compound & space group & case & method & remark & surface energy γ [J/m²] & experiment \\
\hline
MoCoSi & F$\bar{4}$3m, cubic & (110) slab, 9.7 Å film & RPBE & doubtful: it includes the strain energy of another functional's geometry & 1.7 & - \\
Li$_{3}$Al$_{2}$ & R$\bar{3}$m, rhombohedral & (0001) slab, 18.8 Å film & PBE+D3(BJ) & doubtful: it includes the strain energy of another functional's geometry & 2.2 & - \\
SnGeSSe & R3m, rhombohedral & (11$\bar{2}$0) slab, 4.0 Å film & r²SCAN & - & 0.2 & - \\
Co2Ni2Cu & Immm & (001) surface, 12.4 Å film & EAM (force field) & - & 2.3 & - \\
PtCdAl$_{2}$ & P$\bar{3}$m1, trigonal & (10$\bar{1}$0) slab, 10.7 Å film & PBE & doubtful: it includes the strain energy of another functional's geometry & 1.0 & - \\
chalcopyrite AgInSe2 & I-42d & (110) surface, 8.8 Å film & LDA & - & 0.5 & - \\
nickel & - & (311) slab, 9.4 Å film & EAM (force field) & - & 2.0 & Ni (Fm-3m): mean surface energy 1.73 J/m² \\
Mg$_{2}$SSe & R$\bar{3}$m, rhombohedral & (11$\bar{2}$0) slab, 7.5 Å film & PBE & doubtful: it includes the strain energy of another functional's geometry & 0.7 & - \\